Formula  Symmetry  System  Theory  Remark  Result
Sc3BiS6  P21/m  -  DFT-HSE06  -  theoretical VBM–CBM gap 2.5 eV
hexagonal TaRuCo  P6₃/mmc  neutral cobalt vacancy (V_Co), 36 atoms per supercell  DFT-HSE06  -  electronic DOS in a window of about ±0.4 eV centered on the Fermi energy 0.373 states/eV per atom
CdI2-type silicon disulfide  -  ruthenium at the silicon position (Ru_Si), on 1 of 9 sublattice sites  DFT-r2SCAN  -  total spin moment per cell 2 Bohr magnetons; largest local spin magnetic moment μ_spin 1.158 Bohr magnetons
orthorhombic YSc₂InN₄(110) surface  Imma  11.5 Å thin film  DFT-HSE06  -  electron affinity (EA) 2.0 eV
tetragonal MgAg₂SiS₄(100) surface  I4̄2m  8.2 Å thin film  r2SCAN+D3(BJ)  -  electron affinity (EA) 4.8 eV
Au2Ga5  -  (001) film, about 10 Å thick (on the ordered crystal's own axes), with Hg for the outermost Au  DFT-r2SCAN  -  WF 4.2 eV
orthorhombic ordered Mg₀.₅Cd₀.₅Te(110) surface  Pmc2₁  15.8 Å thin film  DFT-HSE06  -  theoretical VBM–CBM gap 2.5 eV
cubic ScIrCoIn  F4̄3m  -  DFT-r2SCAN  -  electronic DOS in a window of about ±0.2 eV centered on the Fermi energy 0.369 states/eV per atom; mean Fermi speed 2.867 10⁵ m/s
monoclinic ordered Sn₀.₇₅Ge₀.₂₅S₀.₂₅Se₁.₇₅  Cm  -  HSE06+D3  -  average layer-to-layer distance 6.304 angstrom
orthorhombic Ag₂SiTe₃(010) surface  Cmc2₁  3.8 Å thin film  DFT-r2SCAN  -  surface energy 0.2 J m⁻²
tetragonal Zr₂TiCu(110) surface  P4/mmm  6.5 Å thin film  DFT-HSE06  -  electronic DOS in a window of about ±0.2 eV centered on the Fermi energy 0.946 states/eV per atom
2H-copper aluminum oxide  -  phosphorus at the aluminum position (P_Al), on 1 of 8 sublattice sites  vdW-DF3-opt2  doubtful: it includes the strain energy of another functional's geometry  ΔE_sub 6.9 eV